Simulation summary

Compound & System & Method & d_min(Ir–Ir) [Å] & d_max(Ir–Ir) [Å] & Ir(surface)-Cl(adsorbate) bond distance [Å] & Ir(surface)-Ti(adsorbate) bond distance [Å] \\
\hline
adsorbate-free Ir (111) facet & surface Ir atom (bonded to 9 Ir, and to Cl and Ti of the adsorbate; 0.1 Å above the adsorbate-free surface's top heavy atom) beside intact adsorbed TiCl4, coverage 0.98 × 10¹⁴ cm⁻² & r2SCAN+rVV10 & 2.68 & 2.83 & 2.41 & 2.96 \\